Simulation summary

monoclinic MgIn$_{2}$Si$_{2}$O$_{8}$ (P2$_{1}$/c); r²SCAN; formation energy from the elements: -2.6 eV atom⁻¹
LaAgAu2In4 (P4/mmm); r²SCAN; formation energy from the elements: -0.5 eV atom⁻¹
Y3Ir3SiP2 (P-62m); r²SCAN; formation energy from the elements: -1.3 eV atom⁻¹
ZrNi2Be3 (P6/mmm); r²SCAN; formation energy from the elements: -0.4 eV atom⁻¹
tetragonal LiGaAl (I4mm); r²SCAN; formation energy from the elements: -0.1 eV atom⁻¹
tetragonal RaPbW$_{2}$O$_{8}$ (I$\bar{4}$); r²SCAN; formation energy from the elements: -2.4 eV atom⁻¹
cubic MgPtSi (F$\bar{4}$3m); GGA-PBEsol; formation energy from the elements: -0.6 eV atom⁻¹
cubic ScMgPtGa (F$\bar{4}$3m); GGA-PBE; formation energy from the elements: -0.7 eV atom⁻¹
tetragonal NaReO$_{4}$ (I$\bar{4}$2m); r²SCAN; formation energy from the elements: -1.9 eV atom⁻¹ [experiment: NaReO4 (I41/a): formation enthalpy = -249.4 kcal/mol (298 K)]
tetragonal TlAlF$_{4}$ (P4/mmm); r2SCAN+rVV10; formation energy from the elements: -3.3 eV atom⁻¹
Al5Sb2As3 (I-4m2); r²SCAN; formation energy from the elements: -0.5 eV atom⁻¹
monoclinic BaSr$_{2}$TeO$_{6}$ (P2$_{1}$/c); r²SCAN; formation energy from the elements: -2.6 eV atom⁻¹